DFT (r2SCAN) predicts that O7SeTe2 (#31) has a shear modulus of 18 GPa and a Young's modulus of 45 GPa.
DFT (r2SCAN) gives BeGeP4SnZn (#82) a shear modulus of 55 GPa and a Young's modulus of 135 GPa.